First-principles data

dissociative attachment of a free electron to WF3(NH2) (gas phase, products WF2(NH2)⁻ and F); ωB97M-V//ωB97X-D3(BJ) (remark: not checked against measurements); E_th (thermochemical, 0 K): 4.48 eV
gaseous SiMeCl2, name: dichloro(methyl)silicon; ωB97M-V//ωB97X-D3(BJ); change in cation energy upon geometry optimization from the neutral structure: -1.21 eV; energy change of the anion on relaxation from the neutral geometry: -0.90 eV
TiCpCl3 adsorbed on Al-terminated Al3Ti(110); detailed balance with unit sticking on r2SCAN+rVV10//rev-vdW-DF2 (remark: the same calculation in rev-vdW-DF2 missed its lab check on binding energies; may include the slab's own magnetism); desorption rate constant at 200 °C, log10(k/s⁻¹): 5.5; desorption rate constant at 300 °C, log10(k/s⁻¹): 7.4; desorption rate constant at 400 °C, log10(k/s⁻¹): 8.7
a free-standing (111) film of 5 cation layers cut from cubic (Fm-3m) HfO2, with 2 H2O taken up on each face per 44 Å² cell; LDA on r2SCAN+rVV10 geometries (remark: not checked against measurements); energy of the parent bulk crystal relative to the bulk monoclinic (P21/c) phase: 166.0 meV per cation
reaction of F⁻ with the Si(SiH3)3–Cl cluster model of halogen-etched Si that breaks the Si–Cl bond in water, 1 further explicit water, etchant at 1 mol/L, associative path; r2SCAN-D4/SMD//B3LYP-D4 (remark: this method missed its lab check; the change with temperature is unreliable; rough, as its top isn't a saddle; with so few waters the separated reactants lie too high, so the etchant seems too reactive); lg(k/s⁻¹) per bond from Eyring theory at 80 °C and c(etchant) = 1 mol/L: 7.2
the reaction CCCCC* → CCCC* + C* on Al/Ni-terminated NiAl(110); optB88-vdW//rev-vdW-DF2 (remark: not checked against measurements); reaction energy with each species adsorbed separately: 0.36 eV
amorphous Si3N4 surface with 4.3 NH2 nm⁻² and 4.3 NH nm⁻², reaction [C2H3O2]* + WCl5 → Cl* + [C2H3O2]WCl4 at a full inhibitor layer of acetic acid (bound by AcOH + NH2* → C2H3O2* + NH3; 4.3 per nm²), less one molecule per cell,, in-plane cell area 1.16 nm², pressure of the gas 10 Pa; transition-state theory on r2SCAN+rVV10 (remark: not checked against measurements; its edge-sharing tetrahedra may be unusually reactive; one patch of a glass that a learned potential made; the slab has a lower form; with estimated vibrations); log10 of the net turnover frequency in s⁻¹ at 250 °C, neglecting competing reactions: -9.3; log10 of the net turnover frequency in s⁻¹ at 400 °C, neglecting competing reactions: -7.5; log10 of the net turnover frequency in s⁻¹ at 550 °C, neglecting competing reactions: -6.3
the aqueous cleavage of the Zr-O bond of Zr(OH)3-OZr(OH)3 (a cluster model of ZrO2) by HO2⁻ (keeping its O-O bond), 3 further explicit waters, etchant at 1 mol/L, a path on which the metal first binds the new group; ωB97M-V/C-PCM//B3LYP-D4 (remark: this method missed its lab check; no saddle was found, so a constrained structure stands in for it; includes the metal's uptake of water; the metal may hold too few waters; forms with a further bridge, which can be much lower, were left out); first transition-state free energy referenced to the reactants at infinite separation (zirconium–oxygen bond formation, 25 °C): -104.7 kJ mol⁻¹